Calculated properties

In2AlGaS4 (C2) was studied in hybrid DFT (HSE06) (remark: doubtful: it includes the strain energy of another functional's geometry), where its energy of mixing ΔE_mix (reference states: InAlS2 and InGaS2, both in space group P-1) equals 1.127 meV atom⁻¹.
NaSr2AcTe3Se (Pm, #6) was studied in DFT (r2SCAN), where its cell volume per atom equals 35.5 Å^3/atom.
Within SCAN+rVV10, TaTiNb4Si4 (P4/m, #83) is found to have a formation energy per atom of -0.73 eV per atom.
Within DFT (PBEsol), AuInSb2 (Pmm2, #25) (remark: without LO-TO splitting) is found to have a maximum zone-center phonon frequency (no LO-TO splitting) of 111 cm⁻¹.
LaYAgAl (P4mm, #99) (lattice fixed to that of LaYAgZn) was studied in SCAN+rVV10, where its N(E) within ~0.2 eV of EF equals 0.730 states/eV per atom and its average band velocity magnitude at EF equals 3.125 10⁵ m/s.
Within DFT (PBEsol), YRh2PtB (P4/mmm) is found to have a formation energy per atom of -0.85 eV per atom.
rock-salt scandium monosulphide (Fm-3m, #225) (uniaxial [110] strain of +2.4%) was studied in hybrid DFT (HSE06) (remark: without LO-TO splitting), where its maximum zone-center phonon frequency (no LO-TO splitting) equals 330 cm⁻¹.
Within optB86b-vdW, Ti2Pt2S3Se5 (Pm) (+2.25% uniaxial strain along [001], other dimensions held) is found to have a calculated bandgap of 0.00 eV.